DFT results

| Compound | Symmetry | Case | Functional | Remark | Result |
|---|---|---|---|---|---|
| wurtzite GaN with Gd on 41.7% of the cation sites | - | stress-free, one quasi-random Ga28Gd20N48 cell | r2SCAN+rVV10 | - | effective coordination number of Ga 3.9; mean bond length of Ga 1.982 Å; effective coordination number of Gd 4.0; mean bond length of Gd 2.265 Å; effective coordination number of N 3.5; mean bond length of N 2.050 Å |
| NH2- and NH-covered beta-phase Si3N4(0001) (6.0 and 6.0 per nm², respectively) | - | C atom (in C10H24N3W; bonded to 3 H and N; one of 2 alike) of the adsorbed product of the step N-H* + W(NtBu)2(NMe2)2 → N-W(NtBu)2(NMe2)* + HNMe2, surface coverage 0.67 nm⁻² | r2SCAN ΔSCF on r2SCAN+rVV10 geometries | not checked against measurements; the product may have lower forms | core-level C 1s binding-energy shift (relative to C bonded to 3 H and N in gaseous W(NtBu)2(NMe2)2) -0.99 eV; initial-state part of the C 1s shift (relative to C bonded to 3 H and N in gaseous W(NtBu)2(NMe2)2) -0.18 eV; final-state (screening) part of the C 1s shift (relative to C bonded to 3 H and N in gaseous W(NtBu)2(NMe2)2) -0.81 eV |
| ligand redistribution NbI5(g) + Si2H6(g) → NbHI4(g) + SiH3SiH2I(g) | - | - | PW6B95-D3(BJ)//ωB97X-D3(BJ) | not checked against measurements | activation enthalpy at 298 K (from separated reactants, singlet path) 40.7 kJ/mol |
| iridium (Ir) | Fm-3m | type A step (close-packed edge, {100}-type riser) between (111) terraces, no reconstruction, monolayer-high, from the (557) vicinal surface with 13.3 Å wide terraces | GGA-PBEsol | the same calculation in r2SCAN+rVV10 missed its lab check | step formation energy per period 727 meV; step formation energy per length 268.1 meV/Å |